First-principles data

According to PBEsol, Pb$_{5}$SnS$_{4}$Se$_{2}$ in P$\bar{3}$m1 has an energy of formation of -0.53 eV per atom.